Computed values

bare silicon (001) surface with a 2×1 reconstruction, band of the bend of SiH bonded to two Si and Sn (the higher in wavenumber of 2 such; one mode per cell) at the reacting site after the step SiH4(g) → SiH3* + H* (at the two atoms of one dimer (bare Si and bare Sn)), lateral cell size 2.4 nm² by r2SCAN+rVV10 (remark: the product may have lower forms) -> harmonic wavenumber 622 cm-1, harmonic wavenumber with D in place of H 464 cm-1
α-cristobalite SiO2(101) with 4.9 single silanols per nm², band of the O-C stretch of CH3 bonded to O (mixed with the Hf-O stretch of O bonded to C and Hf; the highest in wavenumber of 3 such; one mode per cell) at the reacting site after the step O-H* + Hf(OMe)4 → O-Hf(OMe)3* + MeOH, 1.6 nm² cell by GGA-PBEsol (remark: such values missed their lab check in r2SCAN+rVV10; the product may have lower forms) -> harmonic wavenumber 1214 cm-1
β-Si3N4(0001) with 6.0 NH2 and 6.0 NH per nm², gain peak (mostly the antisymmetric N-H stretch of weakly hydrogen-bonded NH2 bonded to Si) in the infrared difference spectrum (after less before, reacting groups only, field normal to the surface, 20 cm-1 line width) of the step Mo(CO)6 → Mo(CO)5* + CO, 1.5 nm² cell by r2SCAN+rVV10 (remark: such values missed their lab check in r2SCAN+rVV10; the product may have lower forms) -> harmonic wavenumber 3637 cm-1